Computed values

When the ligand transfer F* + SnCl4 → Cl* + SnFCl3, which hands Cl to the added Al atom (originally bonded to 5 F) on α-AlF3(01-12) with an added AlF3 monomer (1.92 nm² cell) is calculated with r2SCAN+rVV10, the length of the newly formed Cl-Al bond in the product is 2.06 Å.
When interstitial B at the coincidence interface of tetragonal MoSi2(110) with N-terminated wurtzite AlN(000-1) (one solute atom per 0.71 nm², matched at 4:9 surface cells, rotated by 0.1°, AlN strained by -2.8% and -3.1%) is calculated with r²SCAN (remark: not checked against measurements; an idealized interface, with no sites tried inside the AlN; the fracture surfaces are metastable; the conductor would break within itself first; includes a transfer of charge that parted faces wouldn't have), the free-surface segregation energy (interstitial, bulk MoSi2 reference, solute on the AlN fracture face, negative = binding) is -6.24 eV.
When an ordered monolayer of the carboxylic acid C12H24O2 (R-COOH → RCOO* + ½ H2, R = undecyl) on bare RuAl(110) (3.99 molecules per nm², 1 per cell) is calculated with BEEF-vdW on rev-vdW-DF2 geometries (remark: not checked against measurements; r2SCAN+rVV10's magnetism here may be an artefact), the energy of reaction per attached molecule starting from the unfunctionalised substrate and the gas (negative if downhill) is -1.80 eV and the substrate work function before coating is 4.90 eV.
We ran ωB97M-V/SMD//B3LYP-D4 on the intermediate in the aqueous cleavage of the Si-H bond of SiF3-H by acid hydrolysis with H3O⁺ (3 further explicit waters, etchant at 1 mol/L, associative path; at this point: adduct) and found that its WBI(Si–H_leaving) is 0.80, its net atomic charge of the silicon centre from intrinsic atomic orbitals is 1.74 e and its IAO charge q(H) of the leaving atom is -0.27 e.
We ran r2SCAN ΔSCF on r2SCAN+rVV10 geometries on a surface N atom (bonded to 3 H and Ga; donating 2 H bonds to N, donating an H bond to O; 0.1 Å below the adsorbate-free surface's top heavy atom) beside reacted HCOOH (split into CHO2 (with no bond to the surface) and H (on N)) on GaN(0001) slab with a mixed top termination of 75% Ga–NH2 and 25% Ga–NH3 (coverage 0.95 per nm²) (remark: its lab check passed, but had no case like this; the slab has an unscreened polarization field; the slab's own field lowers the top's lines by roughly 0.2 eV against the substrate's; other products may be lower) and found that its E_B(N 1s) (adsorbate-free surface E_vac = 0, calibrated to one experimental line) is 403.21 eV, its N 1s binding energy shift relative to the substrate peak is 2.27 eV and its N 1s XPS shift due to initial-state effects, measured from the substrate's own peak is 0.76 eV.
We ran harmonic transition-state theory on r2SCAN+rVV10//rev-vdW-DF2 on CH2CCC* → CH2C* + C2* on Co/Si-terminated CoSi2(110) (remark: the same calculation in rev-vdW-DF2 missed its lab check on barriers; the barrier may be too low, as DFT didn't follow the whole path) and found that its log10 of the rate constant of the forward reaction in s⁻¹ at 200 °C is -4.2, its log10 of the rate constant of the forward reaction in s⁻¹ at 300 °C is -1.1, its log10 of the rate constant of the forward reaction in s⁻¹ at 400 °C is 1.1 and its log10 of the site-normalized backward rate constant in s⁻¹ at unit coverages, 300 °C is 5.7.
When ScBr3(ad) → ScBr2(ad) + Br(ad) on Al/Sc-terminated Al3Sc(111) precovered with CH3 at 8.6 × 10¹⁴ cm⁻² (1.16 nm² cell) is calculated with optB88-vdW//rev-vdW-DF2 (remark: the same calculation in rev-vdW-DF2 missed its lab check on clean surfaces' barriers; the barrier may be too high, as the path starts above the reactants' lowest state; the saddle has no imaginary mode on a rigid slab; it binds differently on the clean surface), the coverage-induced shift of the transition-state energy from its clean-surface value, both relative to the gas phase is 2.66 eV.
We ran r²SCAN on polar orthorhombic (Pca21) ZrO2 with Sr on 6.25% of the cation sites and compensating vacancies on 3.12% of the O sites (clamped to the polar phase's (001) plane at +2% biaxial strain, in its own lowest orientation, one quasi-random Zr30Sr2O62 cell) (remark: not checked against measurements) and found that its film energy relative to the polar orthorhombic phase (Pca2_1) film is -17.0 meV per formula unit.